Simulation summary

When gaseous CH2OMe (name: methoxymethyl radical) is calculated with ωB97M-V//ωB97X-D3(BJ), the O 2p character of the excess-electron orbital in the rearranged anion is 80 %, the H 1s character of the excess-electron orbital in the rearranged anion is 16 % and the ⟨r²⟩^(1/2) of the extra electron's orbital in the rearranged anion is 1.3 Å.

When gaseous c-C2H4O (name: ethylene oxide) is calculated with ωB97M-V//ωB97X-D3(BJ) (remark: the ion is at best metastable), the O 2p character of the excess-electron orbital in the rearranged anion is 75 %, the C 2p character of the excess-electron orbital in the rearranged anion is 20 % and the ⟨r²⟩^(1/2) of the extra electron's orbital in the rearranged anion is 1.5 Å.